DFT results

With HSE06, we obtain for the (001) surface plane of MnRhP (No. 62) (thickness t = 3.5 Å) a calculated VBM–CBM gap of 0.00 eV. With HSE06, we obtain for Sc5GeTe5 (No. 2) a density of states N(E) averaged over approximately E_F ± 0.4 eV of 0.244 states/eV per atom. With PET-OMat-S (machine-learned potential), we obtain for an antimony substitutional on phosphorus (Sb_P) in CaNi4AsP2 (No. 123) (1 out of 8) an energy of substitution of 1.15 eV. With PET-OMat-S (machine-learned potential), we obtain for a neutral carbon vacancy defect (Vac_C) (site 3 of 3) in Zr8C4O (No. 115) (26-atom supercell, referenced to the pure elements) a formation energy of 2.20 eV.